Computed values

1. thermal Mo ALD (Mo(N(CH3)2)4 + H2O) on Mo(321), doses: 10 Pa for 2 s then 100 Pa for 10 s, with 5 s purges: a mean-field microkinetic model on rev-vdW-DF2 (worse than guessing on published processes) (remark: this model missed its lab check; every site acts as a step edge in the model; the model has no sink for the precursor's carbon, so any that stays limits growth; saturation is unsure, as dense layers rebuild the surface; no growth of Mo, with solid MoO2 favoured; that may be false, as this functional puts deposition too far uphill; not yet steady) net GPC (Mo, 200 °C) 0.018 atoms/nm²